| formula | symmetry | functional | result |
|---|---|---|---|
| ThVO<sub>4</sub>Br | #12 | r²SCAN | mean Bader charge (Th) 2.82 e; mean Bader charge (V) 2.30 e; mean Bader charge (O) -1.12 e; mean Bader charge (Br) -0.66 e |
| Sc<sub>2</sub>ZnIn | #225 | r²SCAN | mean Bader charge (Sc) 1.39 e; mean Bader charge (Zn) -1.13 e; mean Bader charge (In) -1.64 e |
| Ba<sub>2</sub>LaSbO<sub>6</sub> | #12 | r²SCAN | mean Bader charge (Ba) 1.59 e; mean Bader charge (La) 2.10 e; mean Bader charge (Sb) 3.02 e; mean Bader charge (O) -1.38 e |
| DyGa2 | P6/mmm | r²SCAN | mean Bader charge (Dy) 1.54 e; mean Bader charge (Ga) -0.77 e |
| LaBiO<sub>2</sub>S | #156 | r²SCAN | mean Bader charge (La) 2.05 e; mean Bader charge (Bi) 1.80 e; mean Bader charge (O) -1.31 e; mean Bader charge (S) -1.23 e |
| AgInTiTe3 | P21/m | r2SCAN+rVV10 | mean Bader charge (Ag) 0.02 e; mean Bader charge (In) 0.59 e; mean Bader charge (Ti) 1.49 e; mean Bader charge (Te) -0.70 e |
| Ca<sub>2</sub>Zn<sub>2</sub>Sb<sub>3</sub> | #12 | r2SCAN+rVV10 | mean Bader charge (Ca) 1.41 e; mean Bader charge (Zn) 0.28 e; mean Bader charge (Sb) -1.13 e |
| MnAlTeO6 | C2/c | r2SCAN+U | mean Bader charge (Mn) 1.93 e; mean Bader charge (Al) 2.59 e; mean Bader charge (Te) 3.45 e; mean Bader charge (O) -1.33 e |